C15H15NO4S in P-1, no. 2 was studied in r2SCAN+rVV10 shifted to the HSE06 gap, where its onset of direct absorption at 1 per μm equals 4.14 eV, its theoretical onset above band gap equals 0.20 eV, its onset of direct absorption at 10 per μm equals 4.17 eV, its direct absorption at 589 nm equals 0.00 per μm and its efficiency of an ideal solar cell 0.5 μm thick by direct absorption equals 0.0 %.
Within r2SCAN+rVV10, Sr2PdBr in P21/m, no. 11 is found to have a mean interband ε2 from 800 to 2500 nm of 12.
WCoP in P21/m, no. 11 was studied in DFT (r2SCAN), where its reflectance (450 nm) equals 51 %, its reflectance (550 nm) equals 52 %, its reflectance (633 nm) equals 53 % and its reflectance (650 nm) equals 52 %.
Within r2SCAN+U+rVV10, Rb2LiNiCl6 in P-3m1, no. 164 is found to have an electrons per atom (filled shells, Rb 4p) of 6.0, a band centre from the Fermi level (filled shells, Rb 4p) of -8.82 eV, an electrons per atom (filled shells, Ni 3d) of 8.3, a band centre from the Fermi level (filled shells, Ni 3d) of -3.43 eV, an electrons per atom (filled shells, Cl 3p) of 5.6 and a band centre from the Fermi level (filled shells, Cl 3p) of -1.75 eV.
GdCoGa5 in P4/mmm was studied in DFT (r2SCAN), where its mean Bader charge (Gd) equals 1.31 e, its mean Bader charge (Co) equals -0.56 e and its mean Bader charge (Ga) equals -0.15 e.
BaLaAuSi3 in Fmmm was studied in DFT (r2SCAN), where its quadrupole coupling size (La) equals 8.09 MHz and its highest NQR line (La) equals 1.73 MHz.
Within r2SCAN+rVV10, BaCoZnP in P4/nmm, no. 129 is found to have a width of hyperbolic range of 0.00 eV and a mean interband ε2 from 800 to 2500 nm of 28.
Sr2AgZnF8 in P-1, no. 2 was studied in DFT (r2SCAN), where its mean spins with what they induce (Ag) equals 1 μB.
La3Ni6Zn5 in Immm, no. 71 was studied in DFT (r2SCAN), where its shear modulus equals 25.4 GPa, its Young's modulus equals 69.7 GPa, its Poisson ratio equals 0.37, its density equals 7.71 g/cm³, its hydrostatic bulk modulus equals 89.7 GPa and its universal anisotropy index equals 4.2.
Within DFT (r2SCAN), SrPdAl4 in Pmma is found to have a width of hyperbolic range of 0.00 eV and a mean interband ε2 from 800 to 2500 nm of 27.
Within DFT (r2SCAN), Ca2Pt4Al3Si in P-4m2, no. 115 is found to have an interband ε2 (3 eV) of 8.6 and an interband ε2 (5 eV) of 6.4.
Mg5Ag in Cm, no. 8 was studied in DFT (r2SCAN), where its elastic constant (C11) equals 79.9 GPa, its elastic constant (C12) equals 28.3 GPa, its elastic constant (C13) equals 28.4 GPa, its elastic constant (C22) equals 75.1 GPa, its elastic constant (C23) equals 35.3 GPa and its elastic constant (C33) equals 74.3 GPa.